## SnPt4S3Se7 in P3m1
HSE06+D3(BJ) results
calculated minimum vertical band gap: 1.128 eV